With DFT (r2SCAN), we obtain for cubic Ag₃VSe₄ (P4̄3m, cubic) a lattice parameter along the a axis of 6.162 Å.
Calculations on calcium incorporated on the lanthanum sublattice (next to 12 La) in cubic La₇Zr (Fm3̄m, cubic) (1 in 28) with DFT (r2SCAN) yield a lattice parameter along the a axis of 10.33 Å, a mean dopant–neighbour distance over the 12 closest atoms of 3.723 Å and a volume change per atom of 0.344 %.
With DFT (r2SCAN), we obtain for silver incorporated on the rhodium sublattice in cubic TiRh₃ (Pm3̄m, cubic) (1 in 24) a lattice parameter along the a axis of 3.829 Å, a mean dopant–neighbour distance over the 12 closest atoms of 2.748 Å and a volume change per atom of 0.663 %.
Calculations on Zr2Ti2CrN5 (I4/mmm) with DFT (r2SCAN) yield a lattice parameter along the a axis of 3.119 Å, a cell parameter along the c axis of 21.88 Å, a density of 6.245 g/cm3, a mean NN distance of 2.122 Å and a minimum nearest-neighbour distance of 2.039 Å.